ML SnS (SnS structure), under +2% uniaxial strain along the zigzag direction, armchair lattice constant fixed, relaxed from a polar initial structure by GGA-PBEsol (remark: not checked against measurements; another form is lower than the polar one) → lattice constant along the armchair axis 4.088 Å, lattice constant along the zigzag axis 4.126 Å, thickness between its outer atomic planes 2.78 Å, polar displacement of the metals along the armchair axis 0.170 Å, in-plane 2D polarization 150 pC/m, effective charge of a metal atom over its polar displacement 4.7 e
monolayer of GeSe isostructural with SnS, under +4% uniaxial strain along the zigzag direction, armchair lattice constant fixed, relaxed from a polar initial structure by LDA (remark: not checked against measurements; another form is lower than the polar one) → lattice constant along the armchair axis 4.026 Å, lattice constant along the zigzag axis 4.069 Å, thickness between its outer atomic planes 2.59 Å, polar displacement of the metals along the armchair axis 0.262 Å, in-plane 2D polarization 268 pC/m, effective charge of a metal atom over its polar displacement 5.2 e
monolayer of SnTe isostructural with SnS, ε_armchair = +4%, zigzag axis fixed, relaxed from a polar configuration by GGA-PBEsol (remark: not checked against measurements) → lattice constant along the armchair axis 4.652 Å, lattice constant along the zigzag axis 4.473 Å, thickness between its outer atomic planes 3.08 Å, polar displacement of the metals along the armchair axis 0.198 Å, in-plane 2D polarization 199 pC/m, effective charge of a metal atom over its polar displacement 6.5 e
monolayer of GeS isostructural with SnS, ε_armchair = -2%, zigzag axis fixed, relaxed from a polar configuration by GGA-PBEsol (remark: not checked against measurements) → lattice constant along the armchair axis 3.951 Å, lattice constant along the zigzag axis 3.736 Å, thickness between its outer atomic planes 2.41 Å, polar displacement of the metals along the armchair axis 0.296 Å, in-plane 2D polarization 333 pC/m, effective charge of a metal atom over its polar displacement 5.2 e